Calculated properties

Formula & Space group & Case & observed & Theory & E$_{f}$ [eV per atom] \\
\hline
Lu$_{2}$NiSn$_{6}$ intermetallic & Cmmm & non-spin-polarized & - & r2SCAN+rVV10 & -0.44 \\
1T-SnSe$_{2}$ & P$\bar{3}$m1 & - & formation enthalpy -124.7 kJ/mol (298 K) & r2SCAN+rVV10 & -0.44 \\
chalcopyrite MgSiN$_{2}$ & - & - & - & DFT-r2SCAN & -1.34 \\
LaIrAsO & P4/nmm & - & - & DFT-r2SCAN & -2.05 \\
Li$_{2}$HCl & R$\bar{3}$m & - & - & DFT-r2SCAN & -1.17 \\
iron nitride FeN$_{4}$ & P4/mmm & - & - & DFT-r2SCAN & 0.16 \\
Lu$_{2}$BN$_{2}$ & Cmcm & - & - & DFT-r2SCAN & -1.70 \\
BaB$_{2}$C$_{4}$ & Amm2 & - & - & DFT-r2SCAN & -0.29 \\